## Mg3Si4(BF4)6F16 (space group P-3), gap: G0W0, wavelength: 150, thickness: 500
G₀W₀@r2SCAN results
calculated E<sub>g</sub> (G0W0, target gap for shifting the spectrum): 13.94 eV

## chalcopyrite lithium indium diselenide, gap: G0W0, wavelength: 589, thickness: 500
G₀W₀@r2SCAN results
calculated E<sub>g</sub> (G0W0, target gap for shifting the spectrum): 3.12 eV
measured: LiInSe2 (Pna21): band gap = 2.86 eV